Computed values

| crystal | case | method | remark | result |
|---|---|---|---|---|
| gaseous AsCl2Br | name: bromodichloroarsine | binary-encounter-Bethe (BEB) theory on G0W0 levels//ωB97X-D3(BJ) | this method missed its lab check | peak electron-impact total ionization cross section (TICS) 14.8 Å² |
| amorphous SiO2 with 2.1 OSiMe3 and 2.1 OH per nm² | etch step (*O)3Si(OH) + HF(g) + NH3(g) → (*O)2SiF(OH) + *OH + NH3(g) (HF breaking the Si-O back bond, with NH3 as the proton's relay), at the Si that starts bonded to O at 1.60, O at 1.61, O at 1.62 and O at 1.65 Å, whose 1.61 Å bond breaks, 1.45 nm² cell | r²SCAN+rVV10 | not checked against measurements; a proton is already shared or passed in the adsorbed state; one patch of a glass that a learned potential made; one site of one small amorphous model | energy change on co-adsorbing the two unreacted molecules (negative means bound) -1.56 eV |